First-principles data

[rMS-RPBEl] Au3Co2Ti3 (P-62m): density of states within about 0.2 eV of the Fermi level = 0.704 states/eV per atom
[GGA-PBEsol] Ru3Si3WZr2 (Amm2), -1.5% biaxial strain in the (001) plane: density of states within about 0.2 eV of the Fermi level = 0.535 states/eV per atom, energy relative to the unstrained cell = 8.224 meV/atom, mean in-plane stress, positive in tension = -6.073 GPa